Computed values

PET-MAD (a learned potential) gives oxygen on Sc(0001) an O adatom adsorption energy (1/4 ML) of -7.58 eV, a differential E_ad of O (θ from 1/4 to 1/2 ML) of -7.21 eV, a differential O chemisorption energy (1/2 → 1 ML) of -7.21 eV and an O–surface stretching frequency at 1/4 ML of 399 cm-1.

HSE06 (our DFT code, free layers: 2, k points: 16, layers: 6) gives oxygen on a -2.5% strained aluminum (111) surface with a layer of zinc just beneath the top atomic layer an O adatom adsorption energy (1/4 ML) of -4.47 eV, a differential E_ad of O (θ from 1/4 to 1/2 ML) of -4.49 eV, a differential O chemisorption energy (1/2 → 1 ML) of -4.86 eV and a work function change at 1/4 ML of 0.19 eV.

r2SCAN (our DFT code, four layers) predicts that oxygen on a monolayer of Pt on Cu on Pt(111) at -0.5% strain has an O adatom adsorption energy (1/4 ML) of -0.871 eV and a differential E_ad of O (θ from 1/4 to 1/2 ML) of -0.295 eV.

HSE06 (VASP) predicts that O adsorbed on monolayer Ni on Co(0001) has an O adatom adsorption energy (1/4 ML) of -2.36 eV, a differential E_ad of O (θ from 1/4 to 1/2 ML) of -0.837 eV and a work function change at 1/4 ML of 1.5 eV.

BEEF-vdW (VASP, free layers: 2, k points: 12, layers: 6) predicts that oxygen adsorbed on Rh(111) has an O adatom adsorption energy (1/4 ML) of -1.82 eV, a differential E_ad of O (θ from 1/4 to 1/2 ML) of -1.35 eV, a work function change at 1/4 ML of 0.58 eV and an O–surface stretching frequency at 1/4 ML of 462 cm-1.

PET-MAD (a learned potential) gives oxygen on a -4.9% strained aluminum (111) surface with a layer of rhenium just beneath the top atomic layer an O adatom adsorption energy (1/4 ML) of -5.48 eV, a differential E_ad of O (θ from 1/4 to 1/2 ML) of -5.19 eV, a differential O chemisorption energy (1/2 → 1 ML) of -6.03 eV and an O–surface stretching frequency at 1/4 ML of 431 cm-1.

PET-MAD (a learned potential) gives a +8%-strained niobium (110) surface with adsorbed O atoms an O adatom adsorption energy (1/4 ML) of -6.16 eV, a differential E_ad of O (θ from 1/4 to 1/2 ML) of -5.89 eV, a differential O chemisorption energy (1/2 → 1 ML) of -5.22 eV and an O–surface stretching frequency at 1/4 ML of 457 cm-1.

PET-MAD (a learned potential) gives O/Pb/Pb/Y(0001) at +3% strain an O adatom adsorption energy (1/4 ML) of -2.53 eV, a differential E_ad of O (θ from 1/4 to 1/2 ML) of -2.78 eV, a differential O chemisorption energy (1/2 → 1 ML) of -2.26 eV and an O–surface stretching frequency at 1/4 ML of 245 cm-1.

PET-MAD (a learned potential) gives oxygen on a monolayer of Tc on Re on Mo(110) at +6% strain an O adatom adsorption energy (1/4 ML) of -4.84 eV, a differential E_ad of O (θ from 1/4 to 1/2 ML) of -4.74 eV, a differential O chemisorption energy (1/2 → 1 ML) of -3.72 eV and an O–surface stretching frequency at 1/4 ML of 390 cm-1.

PET-MAD (a learned potential) predicts that the O/Nb(1 ML)/Os/Nb(110) system has an O adatom adsorption energy (1/4 ML) of -6.32 eV, a differential E_ad of O (θ from 1/4 to 1/2 ML) of -5.71 eV, a differential O chemisorption energy (1/2 → 1 ML) of -4.96 eV and an O–surface stretching frequency at 1/4 ML of 504 cm-1.

HSE06 (our DFT code) gives a +2%-strained rhenium (0001) surface with adsorbed O atoms an O adatom adsorption energy (1/4 ML) of -3.93 eV, a differential E_ad of O (θ from 1/4 to 1/2 ML) of -3.90 eV and a work function change at 1/4 ML of 0.08 eV.

PET-MAD (a learned potential) gives oxygen on a -4.8% strained vanadium (110) surface with a layer of iron just beneath the top atomic layer an O adatom adsorption energy (1/4 ML) of -5.88 eV, a differential E_ad of O (θ from 1/4 to 1/2 ML) of -5.21 eV, a differential O chemisorption energy (1/2 → 1 ML) of -4.20 eV and an O–surface stretching frequency at 1/4 ML of 568 cm-1.

r2SCAN (VASP) predicts that oxygen adsorbed on a single atomic layer of vanadium over osmium on ruthenium (0001) subjected to -3% strain has an O adatom adsorption energy (1/4 ML) of -5.84 eV, a differential E_ad of O (θ from 1/4 to 1/2 ML) of -5.03 eV, a differential O chemisorption energy (1/2 → 1 ML) of -3.86 eV and an O–surface stretching frequency at 1/4 ML of 539 cm-1.

BEEF-vdW (Quantum ESPRESSO, free layers: 2, k points: 12, layers: 6) predicts that a -4.8%-strained palladium (111) surface with adsorbed O atoms has an O adatom adsorption energy (1/4 ML) of -0.813 eV and a work function change at 1/4 ML of 0.68 eV.

PET-MAD (a learned potential) gives oxygen on a monolayer of Ir on Ir on Ru(0001) at -4.2% strain an O adatom adsorption energy (1/4 ML) of -2.70 eV, a differential E_ad of O (θ from 1/4 to 1/2 ML) of -2.17 eV, a differential O chemisorption energy (1/2 → 1 ML) of -0.325 eV and an O–surface stretching frequency at 1/4 ML of 575 cm-1.

PET-MAD (a learned potential) predicts that the +1.6%-strained Rh(1 ML)/Os(0001) surface with adsorbed oxygen has an O adatom adsorption energy (1/4 ML) of -2.83 eV, a differential E_ad of O (θ from 1/4 to 1/2 ML) of -2.36 eV, a differential O chemisorption energy (1/2 → 1 ML) of -1.47 eV and an O–surface stretching frequency at 1/4 ML of 446 cm-1.

r2SCAN (VASP, free layers: 2, k points: 12, layers: 4) gives oxygen on a monolayer of Cu on Zn on Cu(111) an O adatom adsorption energy (1/4 ML) of -1.91 eV, a differential E_ad of O (θ from 1/4 to 1/2 ML) of -0.485 eV, a differential O chemisorption energy (1/2 → 1 ML) of 1.14 eV, a work function change at 1/4 ML of 0.65 eV and an O–surface stretching frequency at 1/4 ML of 481 cm-1.

r2SCAN (our DFT code, free layers: 2, k points: 12, layers: 4) predicts that oxygen on a -1.1% strained iridium (111) surface with a layer of platinum just beneath the top atomic layer has an O adatom adsorption energy (1/4 ML) of -2.11 eV, a differential E_ad of O (θ from 1/4 to 1/2 ML) of -1.62 eV, a differential O chemisorption energy (1/2 → 1 ML) of -0.387 eV, a work function change at 1/4 ML of 0.19 eV and an O–surface stretching frequency at 1/4 ML of 534 cm-1.

PET-MAD (a learned potential) predicts that the -4%-strained Li(1 ML)/Th(111) surface with adsorbed oxygen has an O adatom adsorption energy (1/4 ML) of -6.03 eV, a differential E_ad of O (θ from 1/4 to 1/2 ML) of -6.17 eV, a differential O chemisorption energy (1/2 → 1 ML) of -6.18 eV and an O–surface stretching frequency at 1/4 ML of 445 cm-1.

the mean of r2SCAN and BEEF-vdW gives O adsorbed on monolayer Re on W(110) an O adatom adsorption energy (1/4 ML) of -3.44 eV, a differential E_ad of O (θ from 1/4 to 1/2 ML) of -3.18 eV, a differential O chemisorption energy (1/2 → 1 ML) of -2.67 eV, a work function change at 1/4 ML of 0.23 eV, an O–surface stretching frequency at 1/4 ML of 497 cm-1 and a ΔE for exchanging the top two layers in the presence of oxygen of -0.12 eV/atom.

the mean of r2SCAN and BEEF-vdW predicts that the +1.2%-strained Ni(1 ML)/Cu(111) surface with adsorbed oxygen has an O adatom adsorption energy (1/4 ML) of -2.67 eV, a differential E_ad of O (θ from 1/4 to 1/2 ML) of -1.85 eV, a differential O chemisorption energy (1/2 → 1 ML) of -0.39 eV, an O–surface stretching frequency at 1/4 ML of 455 cm-1 and a ΔE for exchanging the top two layers in the presence of oxygen of 0.35 eV/atom.

HSE06 (VASP, free layers: 2, layers: 5) predicts that oxygen adsorbed on a single atomic layer of aluminum over platinum on ruthenium (0001) subjected to -0.5% strain has an O adatom adsorption energy (1/4 ML) of -4.57 eV, a differential E_ad of O (θ from 1/4 to 1/2 ML) of -4.71 eV, a differential O chemisorption energy (1/2 → 1 ML) of -5.06 eV and a work function change at 1/4 ML of 0.26 eV.

BEEF-vdW (VASP, free layers: 2, layers: 4) predicts that the -2%-strained Re(1 ML)/Ru(0001) surface with adsorbed oxygen has an O adatom adsorption energy (1/4 ML) of -3.01 eV, a differential E_ad of O (θ from 1/4 to 1/2 ML) of -2.96 eV, a work function change at 1/4 ML of 0.14 eV and an O–surface stretching frequency at 1/4 ML of 542 cm-1.

r2SCAN (VASP, free layers: 2, layers: 4) gives a +9%-strained ruthenium (0001) surface with adsorbed O atoms an O adatom adsorption energy (1/4 ML) of -3.48 eV and an O–surface stretching frequency at 1/4 ML of 394 cm-1.